First-principles data

rhombohedral yttrium oxide fluoride (R3̄m, #166), Se on the O site
functional: HSE06 hybrid DFT
distance from the Se atom to its nearest neighbour, Y (charge -3): 2.60 Å
displacement of the Se atom from the lattice site (charge -3): 0.51 Å
distance from the Se atom to its nearest neighbour, Y (charge -4): 2.61 Å
displacement of the Se atom from the lattice site (charge -4): 0.49 Å